Computed values

Task: estimate the DFT (LDA) result for Fe12CoNi3 (Pm-3m).
Answer: MAE (positive for easy axis) 0.000 meV atom⁻¹, magneto-crystalline anisotropy energy (MAE) per volume (positive values favour an easy axis) 0.000 MJ/m³, orbital contribution to the magnetic moment of the most magnetic element 0.051 μ_B, ΔE_mix vs. Fm-3m Fe3Co and Fm-3m Fe3Ni -1.181 meV atom⁻¹, ν_H 0.323 and longitudinal wave velocity of the polycrystalline aggregate 6.112 km/s

Task: estimate the DFT-PBEsol result for neutral Nb_Cr in Nb2Cr (I4/mmm) (27-atom simulation cell, Cr-rich chemical potentials).
Answer: formation energy 0.09 eV

Task: estimate the DFT-r2SCAN result for Rh_Co (next to 9 Co and 3 Fe) in Fe2Co3Ni2 (R3m) (with 8.33% rhodium).
Answer: a-axis lattice constant 2.504 Å, lattice parameter c 43.23 Å, mean dopant–neighbour distance over the 12 closest atoms 2.527 Å and ΔV_atom/V_atom 1.602 %

Task: estimate the DFT-r2SCAN result for Ge_As in In6P3As2Sb (P1) (1 of 6 replaced).
Answer: a-axis lattice constant 6.062 Å, unit cell dimension b 7.455 Å, lattice parameter c 8.611 Å, mean dopant–neighbour distance over the 4 closest atoms 2.596 Å and ΔV_atom/V_atom 0.039 %

Q: What does DFT (LDA) give for the MnPd4Al5(110) surface (P4/mmm) (8.5 Å thick film)?
A: The work function Φ is 4.79 eV.

Task: estimate the PET-OMAD-S (machine-learned potential) result for TiVC (R3m).
Answer: average volume per atom 11.7 Å³ per atom

Task: estimate the DFT (LDA) result for the ordered Sc0.8Ga0.2N(010) surface (Immm) (8.9 Å thick film).
Answer: calculated band-gap energy 0.48 eV

Q: What does DFT-HSE06 give for the (100) surface of InRhO3 (Pnma) (8.1 Å film)?
A: The mean nearest-neighbor separation is 2.004 Å, the extent of the slab's atomic coordinates along the surface normal is 7.123 Å and the minimum interatomic distance is 1.901 Å.